Computed values

formula & space group & case & functional & remark & result \\
\hline
ordered Sn$_{0.125}$Si$_{0.375}$Ge$_{0.5}$ & Cm & - & r²SCAN & - & volume 23 Å³ per atom \\
LiNbO3-type manganese metastannate & - & - & MACE-MPA-0 (machine-learned potential) & not the ground state & elastic constant C44 66.56 GPa; Poisson's ratio (Hill average) 0.326; longitudinal speed of sound in a polycrystal 6.606 km/s; transverse speed of sound in a polycrystal 3.356 km/s; elastic Debye temperature 483.6 K \\
NiCu$_3$Al$_4$ & Pmmm & +2.4% uniaxial strain along [100] & PET-OMat-S (machine-learned potential) & - & volume 13 Å³ per atom \\
HfTaGe2 & P4/mmm & - & GGA-PBEsol & - & elastic constant C13 40.45 GPa; elastic constant C33 360.7 GPa; elastic constant C44 30.25 GPa; Poisson's ratio (Hill average) 0.313; longitudinal speed of sound in a polycrystal 4.478 km/s; transverse speed of sound in a polycrystal 2.337 km/s \\
Li$_2$CrF$_6$ & P4$_2$/mnm & +1% uniaxial strain along [001], other dimensions held & GGA-PBEsol & - & net magnetic moment 0.2 μB per atom \\
PbSiSb$_2$ & R3m & at 4 GPa & SCAN & - & mean Fermi velocity 9.252 10⁵ m/s \\
GeTiO$_3$ & Pm$\bar{3}$m & - & GGA-PBE & - & shear modulus (Hill average) 82.74 GPa; Young's modulus (Hill average) 215.4 GPa; elastic constant C11 307.2 GPa; elastic constant C12 117.5 GPa; elastic constant C44 75.54 GPa \\
SnGeO2 & P4/nmm & - & rev-vdW-DF2 & - & lattice constant a 3.730 Å; lattice constant c 9.278 Å; density 5.746 g/cm³; mean distance to the nearest neighbour 2.143 Å \\